Calculated properties

Task: estimate the DD-r2SCANH result for CaMg$_2$PBi in No. 156.
Answer: calculated widest gap near the Fermi level 1.503 eV and calculated gap between filled and empty levels 1.503 eV

Task: estimate the mBEEF result for Hg at the In position (HgIn) (site 3 of 3) in YIn$_6$GaN$_8$ in No. 111 (1 out of 12).
Answer: net spin moment of the cell 1 μB and largest spin moment on one atom 0.152 μB

Task: estimate the PBEsol result for rutile-type RuO$_2$.
Answer: bulk modulus 285 GPa
Experimentally, RuO2 (P42/mnm) has a bulk modulus of 270 GPa (rutile, isothermal).

Task: estimate the HISS result for neutral Cu on the Zr site (CuZr) in Zr$_3$NiCu$_2$Al$_3$ in No. 157 (27-atom host supercell).
Answer: density of states within about 0.4 eV of the Fermi level 0.397 states/eV per atom

Task: estimate the DD-RSH-CAM result for LiAlO$_2$ in No. 141.
Answer: calculated widest gap near the Fermi level 10.17 eV and calculated gap between filled and empty levels 10.17 eV

Q: What does r²SCAN give for Si at the Ga position (SiGa) (site 3 of 3) in Ga$_7$P$_6$As in No. 146 (1 out of 14)?
A: The calculated widest gap near the Fermi level is 1.793 eV and the calculated gap between filled and empty levels is 0.000 eV.

Q: What does r²SCAN give for Ba at the Cs position (BaCs) in Cs$_2$CoS$_2$F in No. 164 (1 out of 8)?
A: The net spin moment of the cell is 3 μB and the largest spin moment on one atom is 2.524 μB.

Task: estimate the BEEF-vdW result for YbPdPb in No. 189 (remark: doubtful: it includes the strain energy of another functional's geometry).
Answer: formation energy -0.68 eV per atom

Task: estimate the PBEsol result for P at the Te position (PTe) in CsTe in No. 55 (1 out of 16) (remark: doubtful).
Answer: calculated widest gap near the Fermi level 0.481 eV

Task: estimate the r2SCAN+rVV10 result for a neutral Se monovacancy (VSe) (site 1 of 3) in Pb$_2$Cd$_2$SSe$_3$ in No. 1 (relative to the pure elements, supercell of 32 atoms) (remark: doubtful: it includes the strain energy of another functional's geometry).
Answer: formation energy 2.81 eV

Task: estimate the SevenNet-0 (machine-learned potential) result for Sc3CuAl2 in P4/mmm.
Answer: shear modulus (Hill average) 14.63 GPa, Young's modulus (Hill average) 40.61 GPa, elastic constant C11 93.29 GPa, elastic constant C12 70.81 GPa, elastic constant C13 63.38 GPa and elastic constant C33 55.44 GPa

Q: What does HSE06 give for W$_3$CrB$_4$ in No. 1?
A: The density of states within about 0.4 eV of the Fermi level is 0.299 states/eV per atom.

Task: estimate the LDA result for a neutral O self-interstitial (O$_{i}$) in Ti$_5$Sn$_3$O in No. 193 (relative to the pure elements, supercell of 36 atoms) (remark: doubtful: it includes the strain energy of another functional's geometry).
Answer: formation energy -3.21 eV

Q: What does r2SCAN+rVV10 give for Ge$_2$BiSb$_3$Te$_8$ in No. 6?
A: The mean distance from Bi to its 6 nearest neighbours is 3.141 Å and the mean distance from Sb to its 6 nearest neighbours is 3.094 Å.

Q: What does PBEsol give for W at the Si position (WSi) in chalcopyrite MgSiP$_2$ (1 out of 10)?
A: The substitution energy is 2.41 eV.

Task: estimate the EAM (force field) result for PtAuAg$_2$ in No. 12.
Answer: lowest optical phonon at the zone centre (negative if imaginary) 64.92 cm⁻¹